First-principles data

The etch step (*Ge)2GeF2 + F2(g) → (*Ge)GeF3 + *GeF (F2 breaking the Ge-Ge back bond; once the site has reacted with 1 F2) on Si$_{0.5}$Ge$_{0.5}$(100) (2×1) reconstruction with one F on each atom of the dimers (A = 1.22 nm² per surface cell) was studied in rev-vdW-DF2//r2SCAN+rVV10 (remark: not checked against measurements; one random arrangement of the alloy), where its initial-state adsorption energy E$_{ads}$ (negative values indicate binding) equals -0.09 eV, its energy of the product relative to the separated reactants equals -5.70 eV and its product energy relative to the isolated reactants, at the most favourable site found equals -5.81 eV. Within rev-vdW-DF2//r2SCAN+rVV10, the reaction CBr4(g) → CBr3* + Br* (dissociative adsorption; CBr3 goes to the P atom and Br to the In atom) at two top atoms that surface each other across a trough (bare In and bare P) on clean InP(110) (1.47 nm² cell) (remark: not checked against measurements) is found to have a binding energy before reaction (negative if bound) of -0.66 eV and an energy change from the separated reactants to the product, at the best site located of -1.85 eV.